r2SCAN ΔSCF on r2SCAN+rVV10 geometries run on SiO2(101) (α-cristobalite, single SiOH: 4.9 nm⁻²), C atom (in C5CrO5; bonded to O and Cr; C-O 1.15 Å, C-Cr 1.83 Å) of the adsorbed product of the step Cr(CO)6 → Cr(CO)5* + CO, adsorption density 0.61 nm⁻² (remark: its lab check passed, but had no case like this; the product may have lower forms; less sure, as electrons probably drifted into a level that the hole pulls down) finished: C 1s binding energy (referenced to the vacuum level of the adsorbate-free surface, calibrated to one measured line) = 291.97 eV
r2SCAN ΔSCF on r2SCAN+rVV10 geometries run on aminated monoclinic HfO2(001) with 3.8 × 10¹⁴ cm⁻² bridging NH2 and 3.8 × 10¹⁴ cm⁻² bridging OH, C atom (in C7H5CoO2; bonded to O and Co) of reacted CoCp(CO)2 (turned into C7H7CoNO2 (with NH2 from the slab, on Hf)), adsorption density 0.95 nm⁻² (remark: its lab check passed, but had no case like this; the surface is metastable, as it has a lower form; other products may be lower; less sure, as electrons probably drifted into a level that the hole pulls down) finished: C 1s binding energy (referenced to the vacuum level of the adsorbate-free surface, calibrated to one measured line) = 290.61 eV
r2SCAN ΔSCF on r2SCAN+rVV10 geometries run on bare Pt(111), C atom (in C12H9Co2O6; bonded to 4 C) of reacted dicobalt hexacarbonyl tert-butylacetylene (split into C12H9Co2O6 (on Pt) and H (on Pt)), coverage 0.94 per nm² (remark: its lab check passed, but had no case like this; other products may be lower) finished: C 1s BE (vs. EF, one-point calibration to experiment) = 284.30 eV
PBEsol ΔSCF on r2SCAN+rVV10 geometries run on bare cubic TaN(100), distorted, C atom (bonded to 3 H and C; one of 3 alike) of intact adsorbed dicobalt hexacarbonyl tert-butylacetylene, coverage 0.65 per nm² (remark: its lab check passed, but had no case like this; the thin slab distorts; the surface is metastable, as it has a lower form; a lower magnetic state wasn't used; partly dissociated, with a bond stretched by over 18%; the slab is probably too thin, so it may be 0.4 eV off; the hole is probably overscreened in this small cell; a charge-transfer final state, so the main line may lie higher) finished: C 1s BE (vs. EF, one-point calibration to experiment) = 284.59 eV
r2SCAN ΔSCF on r2SCAN+rVV10 geometries run on F/a-Al2O3 at 7.2 F atoms nm⁻², C atom (bonded to H, 2 C and Pt; one of 3 alike) of intact adsorbed Pt(MeCp)Me3, adsorption density 0.90 nm⁻² (remark: its lab check passed, but had no case like this; one small patch, and a learned potential made the glass; the surface is metastable, as it has a lower form) finished: C 1s binding energy (referenced to the vacuum level of the adsorbate-free surface, calibrated to one measured line) = 290.82 eV
r2SCAN ΔSCF on r2SCAN+rVV10 geometries run on Ru(0001) surface with a 1/4 ML p(2×2) oxygen adlayer in hcp hollow sites, C atom (bonded to N and 3 C; one of 2 alike) of intact adsorbed SiH2(NHtBu)2, adsorption density 0.57 nm⁻² (remark: its lab check passed, but had no case like this; at best metastable, as a reacted form is lower) finished: C 1s BE (vs. EF, one-point calibration to experiment) = 285.76 eV
r2SCAN ΔSCF on r2SCAN+rVV10 geometries run on β-Si3N4(10-10) surface with 4.5 NH2 and 4.5 NH groups per nm², C atom (in C5H7O2, which has no bond to the surface; bonded to 3 H and C; one of 2 alike) of reacted acetylacetone (enol) (split into C5H7O2 (with no bond to the surface) and H (on N)), adsorption density 0.76 nm⁻² (remark: its lab check passed, but had no case like this; other products may be lower) finished: C 1s binding energy (referenced to the vacuum level of the adsorbate-free surface, calibrated to one measured line) = 289.23 eV
r2SCAN ΔSCF on r2SCAN+rVV10 geometries run on clean C54-TiSi2(001), C atom (bonded to 3 H and C, and to Ti of the surface; one of 2 alike) of intact adsorbed Ti(OiPr)4, adsorption density 0.64 nm⁻² (remark: its lab check passed, but had no case like this; the thin slab distorts; the surface is metastable, as it has a lower form) finished: C 1s BE (vs. EF, one-point calibration to experiment) = 285.07 eV
HSE06 ΔSCF on r2SCAN+rVV10 geometries run on Si(100)-(2×1), with one Cl on each dimer atom, C atom (in CH3Zn; bonded to 3 H and Zn) of reacted ZnMe2 (split into CH3ClZn (with Cl from the slab, with no bond to the surface) and CH3 (on Si)), coverage 0.85 per nm² (remark: its lab check passed, but had no case like this; other products may be lower) finished: C 1s binding energy (referenced to the vacuum level of the adsorbate-free surface, calibrated to one measured line) = 289.15 eV
HSE06 ΔSCF on r2SCAN+rVV10 geometries run on clean GaN(10-10) surface, C atom (in C6H16NSi; bonded to 3 H and C; C-C 1.53 Å) of reacted SiH3(NiPr2) (split into C6H16NSi (on Ga and N) and H (on Ga)), adsorption density 1.01 nm⁻² (remark: its lab check passed, but had no case like this; other products may be lower) finished: C 1s binding energy (referenced to the vacuum level of the adsorbate-free surface, calibrated to one measured line) = 289.75 eV
RPBE ΔSCF on r2SCAN+rVV10 geometries run on clean Cu(111), C atom (bonded to 4 C; one of 2 alike) of intact adsorbed 2,2,6,6-tetramethyl-3,5-heptanedione (enol), adsorption density 0.67 nm⁻² (remark: its lab check passed, but had no case like this) finished: C 1s BE (vs. EF, one-point calibration to experiment) = 285.49 eV
r2SCAN ΔSCF on r2SCAN+rVV10 geometries run on bare W(110), C atom (bonded to 3 H and C; one of 4 alike) of intact adsorbed Hf(NEtMe)4, coverage 0.67 per nm² (remark: its lab check passed, but had no case like this; the hole is probably overscreened in this small cell; a charge-transfer final state, so the main line may lie higher) finished: C 1s BE (vs. EF, one-point calibration to experiment) = 285.39 eV
PBEsol ΔSCF on r2SCAN+rVV10 geometries run on hydroxyl-covered monoclinic ZrO2(-111) with a bridging OH density of 4.5 × 10¹⁴ cm⁻², C atom (bonded to 3 H and C) of intact adsorbed RuCpEt(CO)2, adsorption density 0.75 nm⁻² (remark: its lab check passed, but had no case like this) finished: C 1s binding energy (referenced to the vacuum level of the adsorbate-free surface, calibrated to one measured line) = 289.82 eV
PBEsol ΔSCF on r2SCAN+rVV10 geometries run on TiN(111) slab capped by a complete layer of NH in place of the next N plane, C atom (bonded to O and 2 C, and to Ti of the surface) of intact adsorbed hexafluoroacetylacetone (enol), adsorption density 1.08 nm⁻² (remark: its lab check passed, but had no case like this; an idealized termination; a bond of the surface opens) finished: C 1s BE (vs. EF, one-point calibration to experiment) = 285.69 eV